Calculated properties

LAK on r2SCAN geometries run on α-Ga2O3 (R-3c) with Hf/(Hf+Ga) = 3.12% (1.3×10²¹ cm⁻³), periodic array of neutral dopants, at the undoped r2SCAN lattice, no spin-orbit coupling (remark: not checked against measurements) finished: calculated undoped host band gap = 3.834 eV
TASK on r2SCAN+rVV10 geometries run on 2H-WSe2 (space group P63/mmc) with O replacing 1% of the Se atoms (3.2×10²⁰ cm⁻³), bulk layered crystal, periodic array of neutral dopants, at the undoped r2SCAN+rVV10 lattice, no spin-orbit coupling (remark: not checked against measurements) finished: calculated undoped host band gap = 1.395 eV, calculated eigenvalue gap between occupied and empty bands of the doped system on the k-mesh used = 1.389 eV
TASK on r2SCAN geometries run on InGaZnO4 (space group R3m) with 4% Si substitution on the Zn sublattice (4.9×10²⁰ cm⁻³), crystal with Ga and Zn in separate layers, periodic array of neutral dopants, at the undoped r2SCAN lattice, site symmetry m, no spin-orbit coupling (remark: not checked against measurements) finished: calculated undoped host band gap = 2.669 eV
TASK on r2SCAN geometries run on ZnSe (F-43m) with Na on 1.56% of the Zn sites (3.4×10²⁰ cm⁻³), periodic array of neutral dopants, at the undoped r2SCAN lattice, no spin-orbit coupling (remark: not checked against measurements) finished: calculated undoped host band gap = 2.810 eV
TASK on r2SCAN geometries run on lead-doped β-Ga2O3 (C2/m) at a doping level of 6.3×10²⁰ cm⁻³ (1.67% of the gallium sites), periodic array of neutral dopants, site beside 6 O, at the undoped r2SCAN lattice, site symmetry m, no spin-orbit coupling (remark: not checked against measurements) finished: calculated undoped host band gap = 4.060 eV
LAK on r2SCAN geometries run on Sn-substituted GaAs (F-43m, 1.56% Sn occupancy on the As site, 3.4×10²⁰ cm⁻³), periodic array of neutral dopants, at the undoped r2SCAN lattice, no spin-orbit coupling (remark: not checked against measurements) finished: calculated undoped host band gap = 1.416 eV
r²SCAN run on Hg-substituted GaSb (F-43m, 3.12% Hg occupancy on the Ga site, 5.5×10²⁰ cm⁻³), periodic array of neutral dopants, at the undoped r2SCAN+rVV10 lattice, no spin-orbit coupling (remark: not checked against measurements) finished: calculated undoped host band gap = 0.506 eV
TASK on r2SCAN geometries run on GaSb (F-43m) with N on 3.12% of the Sb sites (5.5×10²⁰ cm⁻³), periodic array of neutral dopants, at the undoped r2SCAN+rVV10 lattice, no spin-orbit coupling (remark: not checked against measurements) finished: calculated undoped host band gap = 0.891 eV, calculated eigenvalue gap between occupied and empty bands of the doped system on the k-mesh used = 0.040 eV
HSE06 on r2SCAN+rVV10 geometries run on 2H-WS2 (P63/mmc) with Hf on 4.17% of the W sites (7.7×10²⁰ cm⁻³), bulk layered crystal, periodic array of neutral dopants, at the undoped r2SCAN+rVV10 lattice, no spin-orbit coupling (remark: not checked against measurements) finished: calculated undoped host band gap = 1.576 eV, calculated eigenvalue gap between occupied and empty bands of the doped system on the k-mesh used = 0.255 eV
TASK on r2SCAN geometries run on In-substituted GaP (F-43m, 3.12% In occupancy on the Ga site, 7.7×10²⁰ cm⁻³), periodic array of neutral dopants, at the undoped r2SCAN lattice, no spin-orbit coupling (remark: not checked against measurements) finished: calculated undoped host band gap = 2.371 eV, calculated eigenvalue gap between occupied and empty bands of the doped system on the k-mesh used = 2.349 eV
LAK on r2SCAN geometries run on MgZnO2 (Pmc2₁) containing 6.6×10²⁰ cm⁻³ Ce dopants on Zn sites (Ce occupancy of 3.12% of the Zn sites), ordered alloy, periodic array of neutral dopants, at the undoped r2SCAN lattice, no spin-orbit coupling (remark: not checked against measurements) finished: calculated undoped host band gap = 2.854 eV
HSE06 on r2SCAN geometries run on bulk AlN (P63mc) in which sulfur occupies 2.78% of the nitrogen positions (impurity density 1.3×10²¹ cm⁻³), periodic array of neutral dopants, at the undoped r2SCAN lattice, site symmetry m, no spin-orbit coupling (remark: not checked against measurements) finished: calculated undoped host band gap = 5.582 eV
LAK on r2SCAN geometries run on Zn2SnO4 (P4122) doped with 1.5×10^21 cm^-3 In on Zn sites (6.25% substitution), periodic array of neutral dopants, site beside 6 O, at the undoped r2SCAN lattice, site symmetry 2, no spin-orbit coupling (remark: not checked against measurements) finished: calculated undoped host band gap = 2.263 eV
LAK on r2SCAN geometries run on Zn2SnO4 (P4122) doped with 1.5×10^21 cm^-3 Ge on Zn sites (6.25% substitution), periodic array of neutral dopants, site beside 4 O, at the undoped r2SCAN lattice, site symmetry 2, no spin-orbit coupling (remark: not checked against measurements) finished: calculated undoped host band gap = 2.263 eV
LAK on r2SCAN geometries run on zinc-blende SiC (3C, F-43m) with 3.12% Se substitution on the C sublattice (1.5×10²¹ dopants/cm³), periodic array of neutral dopants, at the undoped r2SCAN lattice, no spin-orbit coupling (remark: not checked against measurements) finished: calculated undoped host band gap = 2.134 eV
r²SCAN run on O-substituted SiGe (F-43m, 1.56% O occupancy on the Si site, 3.7×10²⁰ cm⁻³), ordered alloy, periodic array of neutral dopants, at the undoped r2SCAN lattice, site symmetry 3m, no spin-orbit coupling (remark: not checked against measurements) finished: calculated undoped host band gap = 0.773 eV
r²SCAN run on W-doped MgZnO2 (Pmc2₁), 12.5% W_Zn, 2.6×10²¹ cm⁻³, ordered alloy, periodic array of neutral dopants, at the undoped r2SCAN lattice, site symmetry m, no spin-orbit coupling (remark: not checked against measurements) finished: calculated undoped host band gap = 2.657 eV